Calculated properties

* a single Au adatom on Al(110): r²SCAN+rVV10 shortest distance to an Al atom at the most stable adsorption site 2.52 Å, Δz from the clean surface's topmost atom, at the most stable binding site 0.99 Å, net Bader charge at the lowest-energy adsorption site -2.23 e, absolute Hirshfeld spin moment of the adatom at its most stable site 0.00 μ_B
* MoC in #187, silver impurity atoms dissolved, chemical-potential range limited by precipitation of the pure elements or by vacancies forming spontaneously, without other compounds as competing phases: PBEsol on r²SCAN geometries (remark: the same calculation in r2SCAN missed its lab check) equilibrium activation energy for diffusion by the Mo vacancy mechanism, relative to its most stable site (Mo-rich limit) 8.81 eV, equilibrium activation energy Q for diffusion via Mo vacancies in the C-rich limit, measured from its lowest-energy site 8.36 eV